When VWO<sub>2</sub> (#166) is calculated with PBEsol, the volume is 10.5 Å³/atom.